NdYIn2Al4 (P4/mmm); MACE-MPA-0 (machine-learned potential); second-order elastic constant C$_{44}$ 52.16 GPa; ν$_H$ 0.214; polycrystalline P-wave velocity 4.718 km/s; polycrystalline transverse sound velocity 2.848 km/s; Θ$_D$ (elastic) 334.8 K
Cr$_3$As$_2$O$_8$ (P$\bar{1}$, #2); PBEsol (remark: not the ground state); net magnetic moment μ 0.92 μB per atom
intermetallic La$_4$RuNi$_3$ (Pmm2, #25); HSE06 (remark: doubtful: it relaxed to a cell whose proportions differ from the given one's by over 8%); computed bandgap energy 0.00 eV
Fe5Al3 (Cmmm), +1.5% uniaxial strain along [001], other dimensions held; BEEF-vdW; density of states within about 0.2 eV of the Fermi energy 1.171 states/eV per atom; spin polarization near the Fermi level -58.65 %; largest local spin magnetic moment μ$_{spin}$ 2.467 μB